DFT results

Calculations on potassium lithium rhodium oxide (K2Li2RhO4) (space group C2/m) with PBEsol yield a calculated width of the largest electronic gap close to E_F of 1.025 eV.
With r2SCAN, we obtain for an intermetallic Ca2Mg3Y(110) slab (space group P4/mmm) (8.1 Å film) an E_surf of 0.76 J/m2.
Calculations on a neutral Ir vacancy (V_Ir) in intermetallic Nb8Ir (space group Fmmm) (36-atom cell) with HSE12s yield an electronic density of states near the Fermi level (within about 0.4 eV) of 0.878 states/eV per atom.
Calculations on LaRh3 (space group C2/m) with SOGGA yield an electronic density of states near the Fermi level (within about 0.4 eV) of 1.034 states/eV per atom.
Calculations on a neutral Mg vacancy in Rb2MgCl2Br2 (space group I4/mmm) (35-atom cell) with PBEsol+D3 yield a M_tot per cell of 2 μ_B and a largest single-site spin moment (m_max) of 0.375 μ_B.
With AM05, we obtain for an intermetallic Sr2CaAg6(10-10) slab (space group P6/mmm) (7.1 Å film) (remark: doubtful) an electron work function of 2.82 eV.
With MACE-MPA-0 (machine-learned potential), we obtain for intermetallic Mn3CrGa2 (space group Amm2) a formation energy per atom of -0.12 eV atom⁻¹.
Calculations on a neutral Ni-on-Pd antisite (Ni_Pd) (next to 4 Co, 5 Ni and 3 Pd) in intermetallic Co2Pd3Ni3 (space group Cm) (24-atom cell) with HSE06 yield an electronic density of states near the Fermi level (within about 0.4 eV) of 0.289 states/eV per atom, a degree of spin polarisation around E_F of -28.25 %, a M_tot per cell of 24.88 μ_B and a largest single-site spin moment (m_max) of 2.265 μ_B.
With PBEsol+SOC, we obtain for Mo incorporated on the Pt sublattice (Mo_Pt) in pyrite-type platinum pernitride (1 in 16) (remark: doubtful: the moment doesn't fit the electron count, so bands are partly filled on this k-mesh) a M_tot per cell of 2.387 μ_B, a largest single-site spin moment (m_max) of 1.892 μ_B and a largest magnitude of the atomic orbital moment μ_L of 0.042 μ_B.
Calculations on an isolated sheet of lithium hafnium bromide (Li2HfBr6) (space group P-31m) (2 layers) with HSE06+D3 yield a calculated smallest direct gap of 4.613 eV.
With PET-OMat-S (machine-learned potential), we obtain for intermetallic IrCuAl (space group I4mm) an atomic volume of 13.3 Å^3/atom.
With PBEsol, we obtain for zirconium selenide (Zr3Se4) (space group P-1) an atomic volume of 22.0 Å^3/atom.
With r2SCAN, we obtain for a hexagonal yttrium oxide(10-11) slab (space group P-3m1) (22.1 Å film) a CBM depth below vacuum of 1.05 eV. Experiment gives Y2O3 (Ia-3) an electron affinity of 1.84 eV.
With r2SCAN, we obtain for a neutral Cu interstitial (Cu_i) in intermetallic Co2AgCu2Al5 (space group Cm) (30-atom cell) (remark: doubtful: the average over energy may be far from the value at the Fermi level itself, and can even change the other way) an electronic density of states near the Fermi level (within about 0.4 eV) of 0.362 states/eV per atom.
With r2SCAN, we obtain for a (101) slab of scandium silver arsenide (ScAgAs2) (about 11 Å thick (on the ordered crystal's own axes), with Li for the outermost Ag) a calculated band gap of 0.00 eV.
Calculations on Li substituting for Au (site 1 of 3) in Sr2MgAu4In3 (space group C222) (1 in 12) with SevenNet-l3i5 (machine-learned potential) yield an energy of substitution of 0.03 eV.
With HSE06, we obtain for In3Ga3PAs5 (space group Pm) a calculated width of the largest electronic gap close to E_F of 0.897 eV and a calculated energy separation between the highest filled and lowest empty states of 0.897 eV.
With PET-OMat-S (machine-learned potential), we obtain for the (110) surface of Y5RhPd4 (space group P4/mmm) (7.3 Å film) an E_surf of 0.96 J/m2.
With HSE06, we obtain for Sn incorporated on the Si sublattice (Sn_Si) in manganese silicide (Mn5Si3) (space group P6_3/mcm) (1 in 12) (remark: doubtful: it includes the strain energy of another functional's geometry) an energy of substitution of -24.39 eV.
With PBEsol, we obtain for a Cr2 O6 Te1(001) slab (space group P4_2/mnm) (4.6 Å film) (remark: doubtful) an E_surf of 1.80 J/m2.
Calculations on the (110) face of chromium manganese carbide (CrMn2C) (space group Cmcm) (10.1 Å film) with MACE-MPA-0 (machine-learned potential) yield an E_surf of 3.11 J/m2.
Calculations on Sb incorporated on the W sublattice (Sb_W) (next to 6 S) in S7 Te1 V1 W3 (space group P1) (1 in 6) with rVV10 (remark: doubtful: it relaxed to a cell whose proportions differ from the given one's by over 8%) yield an electronic density of states near the Fermi level (within about 0.4 eV) of 0.286 states/eV per atom.
Calculations on the (11-20) surface of NaGaSi (space group P63/mmc) (8.2 Å film) with PBEsol yield a CBM depth below vacuum of 3.66 eV.
Calculations on the (100) face of cesium thallium antimonide (Cs2TlSb) (space group Imm2) (9.2 Å film) with TASK yield an E_vac − E_VBM of 1.37 eV.
Calculations on a neutral Rh-on-Nb antisite (Rh_Nb) (next to 2 Nb, 2 Rh and 4 Ta) in intermetallic Ta2Nb5Rh (space group I4/mmm) (32-atom cell) with PBEsol yield an electronic density of states near the Fermi level (within about 0.4 eV) of 0.827 states/eV per atom.
Calculations on an intermetallic PdCu2(001) slab (space group I4/mmm) (17.8 Å film) with PBEsol yield an E_surf of 1.97 J/m2.
With optPBE-vdW, we obtain for a neutral Si vacancy in Fe3Si (space group P4/mmm) (32-atom cell, Fe-rich) (remark: doubtful: it includes the strain energy of another functional's geometry) an E_form of 2.10 eV.
With r2SCAN, we obtain for intermetallic SrCa4Au2 (space group P2_1/m) a formation energy per atom of -0.51 eV atom⁻¹.
With r²SCAN+D3(BJ), we obtain for an isolated sheet of bismuth telluride (Bi3Te4) (space group R-3m) (2 layers) (remark: doubtful) an electronic density of states near the Fermi level (within about 0.2 eV) of 0.406 states/eV per atom.
Calculations on the (010) face of mercury thallium tin iodide (HgTl2SnI4) (space group C2/m) (4.6 Å film) with r2SCAN yield an E_surf of 0.12 J/m2.
With HSE06, we obtain for Sc incorporated on the Mg sublattice (Sc_Mg) (site 1 of 2) in magnesium orthosilicate (space group P-3m1) (1 in 8) a calculated width of the largest electronic gap close to E_F of 5.529 eV, a calculated energy separation between the highest filled and lowest empty states of 0.621 eV, a M_tot per cell of 1 μ_B and a largest single-site spin moment (m_max) of 0.696 μ_B. As measured, undoped Mg2SiO4 (forsterite, Pnma) has a band gap of 8.8 eV.
With r2SCAN, we obtain for Fe incorporated on the Cu sublattice (Fe_Cu) in stannite-type CZTSe (1 in 10) (remark: doubtful: the moment doesn't fit the electron count, so bands are partly filled on this k-mesh) a M_tot per cell of 3.189 μ_B and a largest single-site spin moment (m_max) of 3.084 μ_B.